formula; case; functional; remark; result
hydrogenated amorphous silicon carbide (SiC:H) with 42% H (modelled as Si40C44H60); reaction Si-CH3 + H2S → Si-SH + CH4 of one molecule with one Si-CH3 bond, at one 1.89 Å bond picked as typical, with the attacked Si bonded to 4 C, and the leaving C to 3 H and 1 Si at angles of 111°, 111° and 112° to the bond, at the transition state; r2SCAN+rVV10; the glass is a bond-switching model; "imaginary frequency (rest of the glass fixed) 129 cm-1; distance between the attacked Si and the leaving C 2.42 Å; Si(attacked)–S(molecule) distance 3.92 Å; internuclear distance r from the transferred H to the S of the attacking molecule 2.21 Å; distance between the leaving C and the transferred H 1.14 Å"
amorphous MgSiO3; reaction Mg-O + NH3 → Mg-NH2 + H-O of one molecule with one Mg-O bond, at one 1.96 Å bond picked as typical, with the attacked Mg bonded to 4 O, and the leaving O to 1 Si and 3 Mg at angles of 90°, 95° and 156° to the bond, at the transition state; r2SCAN+rVV10; "a learned potential made the glass; other bonds change too; the attacked bond doesn't fully break"; "imaginary frequency (rest of the glass fixed) 636 cm-1; distance between the attacked Mg and the leaving O 2.60 Å; Mg(attacked)–N(molecule) distance 2.17 Å; internuclear distance r from the transferred H to the N of the attacking molecule 2.06 Å; distance between the leaving O and the transferred H 0.98 Å"
hydrogen-free silicon oxycarbide glass with 9 atomic percent carbon (simulated as Si42C10O64); reaction Si-O + CH3OH → Si-OCH3 + H-O of one molecule with one Si-O bond, transition structure for scission of a representative 1.63 Å bond in a 134° Si–O–Si bridge, target Si bound to 4 O, departing O to 2 Si; r2SCAN+rVV10; the glass is a bond-switching model; "imaginary frequency (rest of the glass fixed) 716 cm-1; distance between the attacked Si and the leaving O 1.97 Å; Si(attacked)–O(molecule) distance 1.78 Å; internuclear distance r from the transferred H to the O of the attacking molecule 1.27 Å; distance between the leaving O and the transferred H 1.16 Å"
Zn2SiO4 in the amorphous state; reaction Zn-O + H2 → Zn-H + H-O of one molecule with one Zn-O bond, site: 1.87 Å Zn–O bond (typical), attacked Zn CN 4 (O), leaving O with 1 Si and 2 Zn neighbours at 111° and 127° to the bond, transition state; r2SCAN+rVV10; "a learned potential made the glass; reducing the cations instead may be far more favourable"; "imaginary frequency (rest of the glass fixed) 711 cm-1; distance between the attacked Zn and the leaving O 2.29 Å; distance from the molecule-derived attacking H to the attacked Zn site 1.64 Å; distance between the attacking H of the molecule and the transferred H 1.03 Å; distance between the leaving O and the transferred H 1.20 Å"
amorphous SiOCN (hydrogen content 11 at.%, cell composition Si40O40N18C10H14); reaction Si-O + CH3OH → Si-OCH3 + H-O of one molecule with one Si-O bond, in the transition state, for a 1.62 Å bond chosen as representative, where the Si under attack is bound to 2 O and 2 N and the departing O to 2 Si at 130° to the bond; r2SCAN+rVV10; the glass is a bond-switching model; "imaginary frequency (rest of the glass fixed) 194 cm-1; distance between the attacked Si and the leaving O 2.01 Å; Si(attacked)–O(molecule) distance 1.78 Å; internuclear distance r from the transferred H to the O of the attacking molecule 1.39 Å; distance between the leaving O and the transferred H 1.04 Å"
amorphous SiOₓ with x = 1.75 (modelled as Si40O70); reaction Si-Si + HCl → Si-Cl + H-Si of one molecule with one Si-Si bond, at one 2.34 Å bond picked as typical, with the attacked Si bonded to 3 O and 1 Si, and the leaving Si to 3 O and 1 Si at angles of 102°, 115° and 120° to the bond, at the transition state; r2SCAN+rVV10; "the glass is a bond-switching model; other bonds change too; the highest of 2 saddles"; "imaginary frequency (rest of the glass fixed) 657 cm-1; distance between the attacked and leaving Si atoms 2.67 Å; Si(attacked)–Cl(molecule) distance 2.98 Å; internuclear distance r from the transferred H to the Cl of the attacking molecule 1.81 Å; distance between the leaving Si and the transferred H 1.67 Å"
LaAlO3 in the amorphous state; reaction Al-O + H2O → Al-OH + H-O of one molecule with one Al-O bond, at one 1.75 Å bond picked as typical, with the attacked Al bonded to 4 O, and the leaving O to 2 Al and 2 La at angles of 85°, 121° and 126° to the bond, at the transition state; r2SCAN+rVV10; "a learned potential made the glass; other bonds change too"; "imaginary frequency (rest of the glass fixed) 352 cm-1; distance between the attacked Al and the leaving O 1.94 Å; Al(attacked)–O(molecule) distance 2.01 Å; internuclear distance r from the transferred H to the O of the attacking molecule 1.66 Å; distance between the leaving O and the transferred H 0.98 Å"
Ta3N5 in the amorphous state; reaction Ta-N + CH3OH → Ta-OCH3 + H-N of one molecule with one Ta-N bond, at one 2.11 Å bond picked for a low transition state, with the attacked Ta bonded to 6 N, and the leaving N to 4 Ta at angles of 95°, 119° and 148° to the bond, at the transition state; r2SCAN+rVV10; "a learned potential made the glass; other bonds change too; the attacked bond doesn't fully break"; "imaginary frequency (rest of the glass fixed) 1281 cm-1; distance between the attacked Ta and the leaving N 2.21 Å; Ta(attacked)–O(molecule) distance 2.25 Å; internuclear distance r from the transferred H to the O of the attacking molecule 1.21 Å; distance between the leaving N and the transferred H 1.36 Å"
Al2SiO5 in the amorphous state; reaction Al-O + HCl → Al-Cl + H-O of one molecule with one Al-O bond, site: 1.81 Å Al–O bond (typical), attacked Al CN 4 (O), leaving O with 1 Si and 2 Al neighbours at 112° and 122° to the bond, transition state; r2SCAN+rVV10; "a learned potential made the glass; other bonds change too"; "imaginary frequency (rest of the glass fixed) 309 cm-1; distance between the attacked Al and the leaving O 2.51 Å; Al(attacked)–Cl(molecule) distance 2.67 Å; internuclear distance r from the transferred H to the Cl of the attacking molecule 1.43 Å; distance between the leaving O and the transferred H 1.50 Å"
borophosphosilicate glass with three B and two P to 14 Si (modelled as Si28B6P4O75); reaction Si-O + HCl → Si-Cl + H-O of one molecule with one Si-O bond, at one 1.61 Å bond picked as typical, with the attacked Si bonded to 4 O, and the leaving O to 2 Si at an angle of 150° to the bond, at the transition state; r2SCAN+rVV10; the glass is a bond-switching model; "imaginary frequency (rest of the glass fixed) 38 cm-1; distance between the attacked Si and the leaving O 1.82 Å; Si(attacked)–Cl(molecule) distance 2.42 Å; internuclear distance r from the transferred H to the Cl of the attacking molecule 1.86 Å; distance between the leaving O and the transferred H 1.03 Å"
non-crystalline SiCN hydrogenated to 21 at.% H (cell formula Si46N32C26H28); reaction Si-N + HCl → Si-Cl + H-N of one molecule with one Si-N bond, at one 1.71 Å bond picked for a low transition state and as typical, with the attacked Si bonded to 1 H and 3 N, and the leaving N to 1 H and 2 Si at angles of 92° and 131° to the bond, at the transition state; r2SCAN+rVV10; "the glass is a bond-switching model; the highest of 2 saddles; the attacked bond doesn't fully break"; "imaginary frequency (rest of the glass fixed) 381 cm-1; distance between the attacked Si and the leaving N 1.77 Å; Si(attacked)–Cl(molecule) distance 3.49 Å; internuclear distance r from the transferred H to the Cl of the attacking molecule 1.46 Å; distance between the leaving N and the transferred H 1.48 Å"
amorphous GeO2; reaction Ge-O + CH3OH → Ge-OCH3 + H-O of one molecule with one Ge-O bond, at one 1.74 Å bond picked as typical, with the attacked Ge bonded to 4 O, and the leaving O to 2 Ge at an angle of 126° to the bond, at the transition state; r2SCAN+rVV10; "a learned potential made the glass; the highest of 2 saddles"; "imaginary frequency (rest of the glass fixed) 841 cm-1; distance between the attacked Ge and the leaving O 1.96 Å; Ge(attacked)–O(molecule) distance 1.89 Å; internuclear distance r from the transferred H to the O of the attacking molecule 1.25 Å; distance between the leaving O and the transferred H 1.19 Å"
amorphous ZrSiO4; reaction Zr-O + NH3 → Zr-NH2 + H-O of one molecule with one Zr-O bond, at one 1.99 Å bond picked as typical, with the attacked Zr bonded to 6 O, and the leaving O to 3 Zr at angles of 107° and 119° to the bond, at the transition state; r2SCAN+rVV10; "a learned potential made the glass; other bonds change too; the attacked bond doesn't fully break"; "imaginary frequency (rest of the glass fixed) 847 cm-1; distance between the attacked Zr and the leaving O 2.21 Å; Zr(attacked)–N(molecule) distance 2.38 Å; internuclear distance r from the transferred H to the N of the attacking molecule 1.34 Å; distance between the leaving O and the transferred H 1.14 Å"
Si4O5N2 in the amorphous state; reaction Si-O + H2 → Si-H + H-O of one molecule with one Si-O bond, in the transition state, for a 1.62 Å bond chosen as representative, where the Si under attack is bound to 3 O and 1 N and the departing O to 2 Si at 124° to the bond; r2SCAN+rVV10; "a learned potential made the glass; the attacked bond doesn't fully break"; "imaginary frequency (rest of the glass fixed) 877 cm-1; distance between the attacked Si and the leaving O 1.79 Å; distance from the molecule-derived attacking H to the attacked Si site 1.65 Å; distance between the attacking H of the molecule and the transferred H 1.23 Å; distance between the leaving O and the transferred H 1.08 Å"
amorphous GeS2; reaction S-S + H2O → S-OH + H-S of one molecule with one S-S bond, at one 2.06 Å bond picked for a low transition state, with the attacked S bonded to 1 S and 1 Ge, and the leaving S to 1 S and 1 Ge at an angle of 106° to the bond, at the transition state; r2SCAN+rVV10; "a learned potential made the glass; other bonds change too"; "imaginary frequency (rest of the glass fixed) 86 cm-1; distance between the attacked and leaving S atoms 3.08 Å; S(attacked)–O(molecule) distance 2.96 Å; internuclear distance r from the transferred H to the O of the attacking molecule 0.97 Å; distance between the leaving S and the transferred H 2.22 Å"
amorphous Y2Si2O7; reaction Y-O + NH3 → Y-NH2 + H-O of one molecule with one Y-O bond, at one 2.3 Å bond picked as typical, with the attacked Y bonded to 7 O, and the leaving O to 1 Si and 3 Y at angles of 98°, 105° and 129° to the bond, at the transition state; r2SCAN+rVV10; "a learned potential made the glass; other bonds change too; the attacked bond doesn't fully break"; "imaginary frequency (rest of the glass fixed) 554 cm-1; distance between the attacked Y and the leaving O 2.49 Å; Y(attacked)–N(molecule) distance 2.48 Å; internuclear distance r from the transferred H to the N of the attacking molecule 1.85 Å; distance between the leaving O and the transferred H 1.00 Å"